Relaxed structures from a DFT study of interstitial O near the interface of amorphous ZrO2 on amorphous Al2O3

They can include metastable forms and reference structures, such as a clean host or a free molecule. Learned potentials proposed many of the starting structures, and made any amorphous part.

A periodic cell (Al52O159Zr40), relaxed in r2SCAN:
251
Lattice="11 0 0 0 11 0 0 0 23.5601" pbc="T T T"
O 0.713 4.506 0.139
Al 3.283 7.142 0.074
Zr 0.001 6.542 0.167
Zr 4.676 2.262 0.436
Zr 1.121 9.427 0.364
O 9.599 3.078 0.507
O 3.726 5.422 0.549
O 7.025 7.201 0.545
O 2.351 0.12 0.688
Zr 8.131 1.763 0.812
O 10.069 8.252 1.069
Zr 7.997 8.87 1.101
Zr 4.455 9.996 1.061
O 1.671 7.567 1.244
O 4.364 7.792 1.42
O 8.597 10.89 1.353
O 0.909 1.948 1.604
O 7.449 4.956 1.601
O 6.3 9.817 1.782
Zr 5.363 5.808 1.874
O 4.38 1.087 2.006
O 5.02 3.68 2
Zr 0.018 3.772 2.145
O 10.225 5.831 2.11
O 0.785 9.777 2.422
O 6.982 1.608 2.569
Zr 2.088 0.59 2.783
O 3.377 9.885 2.786
O 1.623 4.304 3.07
Zr 10.658 8.051 3.067
O 8.484 8.94 3.135
Zr 2.979 7.941 3.267
Zr 8.305 5.32 3.398
O 3.946 6.152 3.373
O 6.662 6.692 3.376
Zr 7.396 10.774 3.476
Zr 5.195 2.39 3.59
O 9.504 3.573 3.568
O 1.264 7.04 3.89
O 3.307 1.599 4.126
O 9.078 0.709 4.189
O 6.951 3.905 4.22
O 9.396 6.948 4.397
O 0.971 0.764 4.48
O 6.046 9.545 4.476
Zr 2.657 5.007 4.601
O 4.407 3.919 4.687
Zr 7.462 7.932 4.888
Zr 8.366 2.484 5.017
O 10.914 8.952 4.979
O 6.504 1.398 5.107
O 3.424 8.357 5.195
Zr 10.415 10.826 5.53
O 1.821 3.409 5.652
O 7.522 5.966 5.711
O 8.473 9.656 5.658
Zr 2.348 1.418 5.982
Zr 5.821 4.75 5.984
Zr 10.881 7.147 6.087
O 1.586 5.93 6.163
Zr 4.771 9.444 6.163
O 4.162 0.416 6.293
O 10.034 1.955 6.28
O 10.182 5.163 6.293
O 4.154 5.9 6.458
O 7.704 3.441 6.713
O 6.502 8.303 6.677
O 1.314 10.86 6.781
O 4.86 3.251 7.184
Zr 0.738 4.132 7.216
Zr 5.761 1.419 7.445
Zr 8.486 5.231 7.545
O 1.093 8.094 7.464
O 7.79 0.807 7.645
Zr 7.816 9.694 7.588
O 9.936 10.459 7.588
Zr 2.874 6.913 7.674
O 9.373 7.32 7.652
O 1.569 2.328 7.917
O 5.827 10.36 7.936
O 6.422 5.296 7.976
O 3.755 8.753 7.984
Zr 9.559 1.617 8.26
O 10.005 3.738 8.433
O 1.534 5.466 8.547
Zr 0.76 9.878 8.463
O 3.994 1.02 8.885
Zr 5.086 4.227 9.028
O 6.181 2.431 9.224
O 4.092 6.074 9.426
O 0.014 0.752 9.53
O 8.405 9.293 9.503
O 8.596 5.591 9.576
Zr 4.319 10.063 9.551
Zr 2.249 1.787 9.788
O 3.209 3.657 9.776
O 2.202 10.443 9.836
Zr 9.478 7.453 9.918
O 8.931 2.175 10.131
O 0.066 8.725 10.057
O 5.796 8.511 10.165
O 2.293 7.426 10.305
Zr 2.116 5.351 10.498
O 0.821 3.716 10.643
Zr 9.604 4.059 10.626
O 5.845 10.973 10.688
Zr 5.633 1.91 11.12
O 5.597 4.067 11.07
O 10.665 6.074 11.094
Zr 4.488 7.285 11.085
Zr 7.293 9.626 11.197
Zr 10.189 0.855 11.473
O 3.713 1.614 11.456
O 3.692 9.137 11.467
O 8.468 7.856 11.607
Zr 1.572 8.965 11.585
O 1.294 1.443 11.766
O 8.22 0.351 11.947
O 8.249 4.471 12.149
O 3.259 5.918 12.202
O 6.182 6.578 12.211
O 10.179 2.737 12.278
Al 6.527 4.845 12.285
O 10.946 10.11 12.308
Al 0.889 3.179 12.372
Al 2.745 1.228 12.917
O 6.475 2.123 12.95
Al 10.785 6.291 12.872
O 1.145 7.467 13.028
Al 7.565 7.358 13.127
O 0.697 4.794 13.208
O 6.973 9.109 13.173
O 2.115 10.474 13.403
Al 8.115 1.349 13.528
O 2.228 2.905 13.548
O 9.12 6.324 13.691
O 4.253 0.643 13.823
Al 2.757 6.593 13.803
O 9.82 0.75 13.864
O 6.625 4.634 14.048
Al 8.412 4.564 14.141
O 3.562 8.191 14.132
Al 0.321 10.68 14.068
Al 5.623 1.536 14.413
Al 3.585 10.014 14.426
O 8.647 2.832 14.466
O 7.03 0.472 14.726
O 4.388 5.871 14.657
Al 1.531 4.088 14.841
Al 6.855 9.701 14.843
O 6.779 7.32 14.907
O 0.855 1.199 15.083
Al 10.223 2.126 15.095
O 1.956 5.831 15.248
Al 4.913 7.539 15.18
Al 5.402 4.622 15.304
O 5.184 9.491 15.438
O 10.813 9.64 15.402
O 10.832 3.837 15.485
O 5.212 2.826 15.561
O 8.225 9.177 15.829
O 3.051 10.785 15.947
O 8.427 5.21 15.966
Al 8.196 7.31 16.088
Al 2.188 1.333 16.225
O 2.387 3.19 16.167
O 9.971 7.08 16.391
O 9.631 1.217 16.5
Al 9.32 10.415 16.543
Al 10.242 5.19 16.608
Al 0.049 8.453 16.691
O 4.296 7.355 16.843
Al 2.272 6.256 16.987
O 5.843 4.889 17.057
Al 4.329 10.304 17.173
Al 5.487 2.408 17.328
O 1.621 7.921 17.335
O 5.287 0.733 17.421
O 7.234 2.844 17.522
Al 7.63 4.649 17.491
O 0.718 5.506 17.534
Al 8.493 1.648 17.74
O 7.334 7.159 17.668
O 10.332 9.686 17.823
O 8.01 10.968 17.806
O 2.491 1.546 17.929
Al 2.52 3.386 17.958
Al 5.589 7.618 17.995
O 9.578 4.367 18.105
O 3.184 5.169 18.07
O 5.517 9.342 18.192
O 2.957 10.074 18.39
O 4.393 3.155 18.592
Al 4.892 4.969 18.634
Al 2.114 8.66 18.872
Al 6.872 10.224 18.885
O 1.151 3.544 19.132
Al 0.138 5.045 19.209
O 7.593 5.104 19.23
O 9.101 2.049 19.316
Al 2.641 0.51 19.439
O 5.285 6.577 19.357
Al 7.984 6.941 19.443
Al 10.669 10.377 19.428
O 0.804 0.667 19.664
O 9.712 6.851 19.662
O 7.628 8.827 19.695
Al 8.798 3.835 19.763
O 0.663 8.986 19.841
O 6.652 0.423 20.244
O 1.102 6.24 20.165
O 3.03 7.918 20.155
Al 0.945 2.31 20.388
O 5.323 4.422 20.449
O 2.701 1.993 20.488
Al 3.942 3.202 20.582
Al 10.985 7.552 20.603
O 9.409 10.77 20.581
Al 8.206 1.283 20.692
O 10.239 4.227 20.731
O 3.703 10.643 20.757
O 7.815 3.047 21.045
Al 2.671 6.313 20.997
Al 5.673 6.065 21.179
O 7.23 6.918 21.164
O 2.961 4.532 21.334
Al 5.239 0.284 21.439
Al 7.169 8.646 21.385
Al 3.917 8.891 21.375
O 5.047 2.216 21.59
O 5.615 9.365 21.672
Al 6.353 3.46 21.831
O 4.295 6.952 21.935
O 0.428 2.429 22.113
O 0.019 8.066 22.313
Al 9.325 10.556 22.308
O 0.832 10.906 22.348
O 8.326 0.97 22.461
Al 10.324 3.842 22.551
O 6.332 5.058 22.605
O 8.297 9.197 22.605
O 1.927 6.358 22.652
O 9.378 5.49 22.942
O 3.101 8.93 23.037
Al 2.478 4.564 23.106
O 5.083 0.348 23.227
Al 1.419 1.552 23.425
O 2.803 2.788 23.4
O 10.718 10.919 23.366
O 6.591 2.711 23.495
Al 7.709 5.677 23.526

A periodic cell (Al52O159Zr40), relaxed in r2SCAN:
251
Lattice="11 0 0 0 11 0 0 0 23.5601" pbc="T T T"
Al 3.267 7.135 0.096
O 0.694 4.505 0.177
Zr 0.005 6.546 0.171
Zr 4.631 2.237 0.442
Zr 1.103 9.462 0.402
O 7.089 7.226 0.493
O 2.316 0.138 0.588
O 9.596 3.07 0.574
O 3.714 5.413 0.569
Zr 8.116 1.757 0.834
O 10.095 8.277 1.064
Zr 8.026 8.888 1.089
Zr 4.482 9.967 1.058
O 1.654 7.543 1.279
O 4.374 7.766 1.42
O 8.587 10.909 1.438
O 7.433 4.966 1.591
O 0.866 1.932 1.692
O 6.306 9.789 1.786
Zr 5.349 5.774 1.879
O 4.336 1.056 2.009
O 5.001 3.656 2.006
O 10.197 5.849 2.116
Zr 0.008 3.791 2.189
O 0.767 9.799 2.411
O 6.95 1.592 2.592
O 3.338 9.855 2.729
Zr 2.096 0.587 2.787
O 1.625 4.324 3.085
Zr 10.646 8.04 3.072
O 8.502 8.923 3.135
Zr 2.974 7.915 3.263
Zr 8.288 5.331 3.398
O 3.947 6.134 3.382
O 6.655 6.699 3.367
Zr 7.426 10.767 3.476
Zr 5.189 2.373 3.603
O 9.5 3.599 3.603
O 1.253 7.045 3.92
O 3.308 1.588 4.137
O 9.082 0.732 4.204
O 6.942 3.909 4.219
O 9.394 6.944 4.405
O 0.99 0.745 4.483
O 6.049 9.551 4.47
Zr 2.665 4.998 4.628
O 4.406 3.906 4.699
Zr 7.459 7.935 4.884
Zr 8.361 2.497 5.037
O 10.907 8.957 4.975
O 6.494 1.423 5.147
O 3.429 8.374 5.172
Zr 10.417 10.831 5.531
O 8.465 9.672 5.645
O 1.814 3.4 5.657
O 7.517 5.97 5.704
Zr 2.35 1.412 5.997
Zr 5.819 4.752 5.986
Zr 10.891 7.148 6.083
O 1.589 5.923 6.178
Zr 4.774 9.444 6.16
O 4.161 0.413 6.3
O 10.046 1.968 6.288
O 10.184 5.172 6.304
O 4.148 5.904 6.451
O 7.705 3.455 6.723
O 6.505 8.305 6.674
O 1.312 10.859 6.787
O 4.859 3.255 7.189
Zr 0.733 4.128 7.223
Zr 5.768 1.423 7.439
Zr 8.485 5.248 7.547
O 1.097 8.093 7.465
O 7.797 0.81 7.641
O 9.365 7.336 7.649
Zr 7.821 9.694 7.585
O 9.936 10.457 7.584
Zr 2.873 6.91 7.69
O 1.573 2.328 7.925
O 5.833 10.363 7.935
O 6.418 5.308 7.974
O 3.759 8.752 7.979
Zr 9.562 1.618 8.263
O 10.003 3.743 8.438
Zr 0.759 9.878 8.468
O 1.533 5.461 8.556
O 3.999 1.025 8.893
Zr 5.091 4.228 9.028
O 6.189 2.435 9.221
O 4.094 6.074 9.422
O 0.013 0.748 9.53
O 8.407 9.303 9.504
Zr 4.321 10.066 9.547
O 8.595 5.601 9.575
Zr 2.252 1.789 9.797
O 3.215 3.658 9.783
O 2.204 10.444 9.834
Zr 9.477 7.46 9.92
O 8.932 2.176 10.13
O 0.07 8.722 10.056
O 5.799 8.515 10.158
O 2.298 7.426 10.297
Zr 2.119 5.35 10.505
O 0.827 3.713 10.642
Zr 9.609 4.064 10.622
O 5.841 10.974 10.692
Zr 5.63 1.913 11.114
O 5.598 4.072 11.067
O 10.668 6.075 11.09
Zr 4.493 7.288 11.079
Zr 7.292 9.632 11.197
Zr 10.186 0.859 11.471
O 3.712 1.614 11.467
O 3.693 9.137 11.463
O 8.472 7.866 11.61
Zr 1.574 8.964 11.585
O 1.292 1.443 11.768
O 8.214 0.357 11.943
O 8.251 4.478 12.137
O 3.27 5.921 12.2
O 6.187 6.588 12.205
O 10.178 2.744 12.268
Al 6.531 4.855 12.276
O 10.946 10.111 12.296
Al 0.887 3.18 12.373
Al 2.743 1.226 12.925
O 6.467 2.128 12.944
Al 10.793 6.29 12.869
O 1.154 7.465 13.024
Al 7.568 7.365 13.13
O 0.7 4.792 13.204
O 6.968 9.115 13.173
O 2.11 10.476 13.401
Al 8.111 1.363 13.52
O 2.221 2.897 13.554
O 9.128 6.325 13.684
O 4.24 0.644 13.845
O 9.823 0.763 13.846
Al 2.774 6.592 13.803
O 6.634 4.651 14.037
Al 8.418 4.574 14.127
O 3.562 8.2 14.137
Al 0.318 10.684 14.056
Al 5.612 1.547 14.412
O 8.653 2.845 14.448
Al 3.57 10.016 14.439
O 7.029 0.489 14.723
O 4.399 5.896 14.654
Al 6.854 9.721 14.838
Al 1.545 4.065 14.852
O 6.786 7.319 14.908
O 0.841 1.185 15.104
Al 10.219 2.13 15.095
O 1.976 5.81 15.236
Al 4.926 7.559 15.182
Al 5.413 4.648 15.293
O 5.189 9.503 15.441
O 10.798 9.629 15.364
O 5.189 2.864 15.52
O 10.843 3.834 15.489
O 8.219 9.183 15.818
O 8.436 5.213 15.959
O 3.021 10.741 15.971
Al 8.197 7.323 16.092
O 2.392 3.143 16.18
Al 2.163 1.287 16.267
O 9.966 7.106 16.385
O 9.579 1.219 16.474
Al 9.32 10.42 16.513
Al 10.237 5.201 16.586
Al 0.068 8.468 16.668
O 4.337 7.396 16.849
O 5.851 4.908 17.049
Al 2.273 6.27 16.966
Al 4.353 10.274 17.169
O 5.228 0.761 17.343
Al 5.459 2.428 17.277
O 1.659 7.953 17.29
O 7.205 2.84 17.423
Al 7.635 4.625 17.474
O 0.699 5.582 17.499
Al 8.416 1.618 17.701
O 7.362 7.149 17.687
O 10.368 9.742 17.776
O 8.001 10.928 17.803
O 2.418 1.506 17.986
Al 2.547 3.373 17.957
O 3.209 5.188 18.021
Al 5.62 7.631 18.007
O 9.59 4.367 18.1
O 5.582 9.359 18.215
O 3.026 10.051 18.427
O 4.385 3.153 18.57
Al 4.894 4.977 18.624
Al 2.103 8.662 18.868
Al 6.955 10.168 18.951
O 1.221 3.687 19.089
O 7.577 5.046 19.228
Al 0.119 5.111 19.151
O 8.922 2.068 19.282
O 5.306 6.583 19.367
Al 10.643 10.341 19.423
Al 2.773 0.513 19.488
O 0.22 1.188 19.512
Al 7.986 6.875 19.46
O 9.719 6.652 19.691
O 0.546 8.825 19.713
O 7.708 8.766 19.739
Al 8.807 3.81 19.773
O 1.104 0.131 20.133
O 1.11 6.197 20.195
O 2.993 7.94 20.193
O 6.697 0.392 20.29
Al 0.885 2.62 20.448
O 2.631 2.048 20.467
O 5.3 4.418 20.452
Al 3.921 3.205 20.607
Al 10.96 7.471 20.608
O 9.395 10.739 20.586
Al 8.24 1.271 20.735
O 10.348 4.037 20.716
O 3.793 10.653 20.783
Al 2.663 6.312 21.028
O 7.874 3.074 21.145
Al 5.67 6.056 21.192
O 7.254 6.88 21.192
O 2.941 4.519 21.381
Al 7.244 8.619 21.445
Al 3.951 8.876 21.393
Al 5.307 0.264 21.477
O 5.039 2.203 21.589
O 5.665 9.319 21.71
Al 6.355 3.445 21.856
O 4.287 6.941 21.94
O 0.441 2.404 22.189
O 0 8.027 22.291
Al 9.494 10.591 22.335
O 8.431 0.979 22.505
Al 10.302 3.803 22.608
O 6.305 5.047 22.625
O 8.379 9.254 22.625
O 1.919 6.349 22.681
O 9.383 5.445 22.912
O 3.094 8.923 23.048
O 0.016 10.926 23.113
Al 2.46 4.542 23.152
O 5.128 0.334 23.25
Al 1.273 1.521 23.52
O 6.566 2.683 23.511
O 2.756 2.774 23.467
Al 7.712 5.672 23.506

A periodic cell (Al52O159Zr40), relaxed in r2SCAN:
251
Lattice="11 0 0 0 11 0 0 0 23.5601" pbc="T T T"
Al 1.276 1.496 0.06
Al 3.286 7.127 0.07
O 0.676 4.54 0.176
Zr 0.034 6.588 0.182
Zr 4.611 2.242 0.431
Zr 1.136 9.451 0.412
O 9.525 3.159 0.544
O 3.712 5.399 0.546
O 7.093 7.306 0.491
O 2.34 0.133 0.642
Zr 8.106 1.778 0.802
O 10.144 8.328 1.065
Zr 8.073 8.948 1.053
Zr 4.503 9.969 1.052
O 1.695 7.531 1.258
O 4.379 7.767 1.408
O 8.621 10.953 1.465
O 7.4 5.021 1.594
O 0.842 1.929 1.752
O 6.337 9.833 1.755
Zr 5.316 5.783 1.896
O 4.361 1.074 2.011
O 4.991 3.667 1.999
O 10.198 5.893 2.132
Zr 10.985 3.815 2.18
O 0.841 9.748 2.45
O 6.967 1.62 2.588
O 3.398 9.869 2.75
Zr 2.125 0.575 2.826
O 1.595 4.339 3.084
Zr 10.623 8.037 3.091
O 8.503 8.925 3.12
Zr 2.944 7.939 3.251
Zr 8.261 5.346 3.404
O 3.907 6.152 3.376
O 6.617 6.701 3.396
Zr 7.432 10.786 3.464
Zr 5.196 2.394 3.596
O 9.484 3.619 3.596
O 1.237 7.042 3.921
O 3.317 1.603 4.147
O 9.087 0.735 4.217
O 6.931 3.916 4.22
O 9.371 6.949 4.422
O 1.006 0.73 4.507
O 6.052 9.563 4.461
Zr 2.641 5.013 4.623
O 4.397 3.932 4.686
Zr 7.444 7.946 4.881
Zr 8.361 2.505 5.035
O 10.898 8.956 4.991
O 6.498 1.428 5.139
O 3.411 8.387 5.163
Zr 10.416 10.833 5.544
O 1.808 3.404 5.655
O 7.503 5.972 5.716
O 8.464 9.671 5.65
Zr 2.356 1.419 6.016
Zr 5.801 4.764 5.989
Zr 10.874 7.148 6.096
Zr 4.766 9.442 6.147
O 1.574 5.926 6.185
O 4.166 0.411 6.285
O 10.047 1.975 6.293
O 10.168 5.17 6.306
O 4.136 5.915 6.455
O 7.697 3.45 6.725
O 6.494 8.307 6.67
O 1.317 10.866 6.809
O 4.846 3.249 7.183
Zr 0.72 4.127 7.219
Zr 5.766 1.418 7.424
O 1.085 8.091 7.474
O 7.793 0.808 7.638
Zr 8.469 5.242 7.551
Zr 7.814 9.693 7.584
O 9.932 10.458 7.589
Zr 2.86 6.91 7.701
O 9.358 7.33 7.659
O 1.566 2.335 7.923
O 5.828 10.364 7.93
O 6.404 5.297 7.983
O 3.753 8.751 7.975
Zr 9.554 1.619 8.265
O 9.993 3.74 8.443
Zr 0.753 9.875 8.475
O 1.519 5.456 8.56
O 3.971 1.008 8.861
Zr 5.078 4.21 9.032
O 6.172 2.416 9.22
O 4.088 6.061 9.425
O 0.013 0.75 9.53
O 8.408 9.299 9.502
Zr 4.316 10.06 9.54
O 8.588 5.593 9.582
Zr 2.251 1.78 9.786
O 3.2 3.654 9.786
O 2.199 10.431 9.845
Zr 9.476 7.452 9.918
O 8.923 2.169 10.135
O 0.064 8.719 10.066
O 5.8 8.505 10.152
O 2.296 7.422 10.284
Zr 2.109 5.346 10.506
O 0.811 3.713 10.641
Zr 9.601 4.056 10.626
O 5.844 10.966 10.675
Zr 5.652 1.901 11.126
O 5.596 4.054 11.071
O 10.665 6.072 11.093
Zr 4.496 7.276 11.074
Zr 7.29 9.622 11.191
O 3.727 1.604 11.441
Zr 10.19 0.847 11.471
O 3.699 9.125 11.461
O 8.467 7.857 11.604
Zr 1.579 8.959 11.581
O 1.3 1.438 11.759
O 8.219 0.345 11.948
O 8.247 4.458 12.148
O 3.264 5.922 12.201
O 6.185 6.568 12.203
O 10.178 2.726 12.275
Al 6.526 4.835 12.285
O 10.957 10.107 12.303
Al 0.887 3.17 12.364
Al 2.759 1.227 12.902
Al 10.786 6.287 12.871
O 6.489 2.126 12.955
O 1.151 7.46 13.025
Al 7.564 7.35 13.121
O 0.694 4.786 13.2
O 6.963 9.1 13.163
O 2.132 10.472 13.385
Al 8.127 1.349 13.527
O 2.238 2.905 13.527
O 9.117 6.316 13.679
O 4.269 0.647 13.811
Al 2.772 6.594 13.805
O 9.833 0.745 13.859
O 6.625 4.63 14.047
Al 8.411 4.556 14.14
O 3.578 8.19 14.133
Al 0.34 10.68 14.056
Al 5.635 1.538 14.419
Al 3.599 10.013 14.407
O 8.661 2.826 14.468
O 7.045 0.471 14.724
O 4.392 5.871 14.666
Al 1.537 4.083 14.821
Al 6.872 9.702 14.828
O 6.788 7.305 14.899
O 0.877 1.195 15.073
Al 10.239 2.115 15.096
O 1.958 5.824 15.237
Al 4.932 7.535 15.181
Al 5.413 4.626 15.313
O 5.206 9.496 15.429
O 10.839 9.635 15.383
O 10.847 3.824 15.486
O 5.216 2.833 15.558
O 8.239 9.162 15.799
O 3.079 10.775 15.93
O 8.428 5.196 15.958
O 2.407 3.189 16.135
Al 8.214 7.292 16.069
Al 2.229 1.323 16.197
O 9.993 7.051 16.322
O 9.649 1.198 16.497
Al 9.33 10.391 16.524
Al 10.244 5.178 16.594
Al 0.069 8.414 16.639
O 4.356 7.377 16.85
Al 2.252 6.237 16.977
O 5.853 4.892 17.069
Al 4.407 10.27 17.124
Al 5.498 2.41 17.324
O 1.648 7.913 17.301
O 5.307 0.735 17.386
O 7.242 2.847 17.508
Al 7.645 4.659 17.508
O 0.704 5.524 17.529
Al 8.492 1.641 17.724
O 7.39 7.132 17.672
O 10.283 9.565 17.781
O 8.041 10.954 17.803
O 2.577 1.55 17.892
Al 2.555 3.393 17.913
Al 5.649 7.619 17.998
O 9.562 4.393 18.105
O 3.195 5.173 18.056
O 5.612 9.346 18.175
O 3.059 10.009 18.346
O 4.398 3.157 18.593
Al 4.904 4.972 18.648
Al 2.167 8.628 18.846
Al 6.945 10.21 18.921
O 1.107 3.525 19.009
Al 0.116 5.061 19.208
O 9.103 2.075 19.287
O 7.587 5.096 19.264
Al 10.661 10.262 19.346
Al 2.737 0.445 19.364
O 0.882 0.482 19.369
O 5.325 6.582 19.362
Al 8.02 6.934 19.466
O 9.754 6.826 19.654
O 7.689 8.808 19.718
Al 8.8 3.839 19.79
O 0.701 8.931 19.81
Al 0.887 2.125 20.02
O 1.143 6.212 20.149
O 3.063 7.9 20.156
O 6.726 0.417 20.276
O 2.617 1.945 20.435
O 5.288 4.422 20.462
O 9.463 10.738 20.525
Al 3.884 3.167 20.575
Al 0.03 7.519 20.602
Al 8.31 1.287 20.726
O 3.771 10.619 20.721
O 10.219 4.308 20.762
Al 2.695 6.289 21.002
O 7.827 3.036 21.079
Al 5.708 6.07 21.175
O 7.272 6.933 21.196
O 10.735 1.762 21.326
Al 5.287 0.272 21.438
O 2.936 4.493 21.353
Al 7.272 8.675 21.434
Al 3.972 8.865 21.375
O 5.008 2.197 21.567
O 5.676 9.35 21.706
Al 6.33 3.45 21.822
O 4.314 6.939 21.941
O 0.072 8.073 22.301
Al 9.579 10.648 22.285
O 0.407 2.545 22.365
O 8.409 0.947 22.502
Al 10.22 3.97 22.585
O 6.349 5.058 22.596
O 1.933 6.343 22.648
O 8.457 9.291 22.59
O 9.365 5.573 22.967
O 3.103 8.927 23.032
Al 2.443 4.54 23.12
O 5.071 0.343 23.22
O 0.073 10.973 23.15
O 6.537 2.684 23.485
O 2.711 2.765 23.477
Al 7.688 5.746 23.517
